DFT results

| Formula | Space group | Method | Calculated energy band gap [eV] |
|---|---|---|---|
| bismuth nickel rhodium oxide Bi2NiRhO8 | P2/m | HSE06 | 0.98 |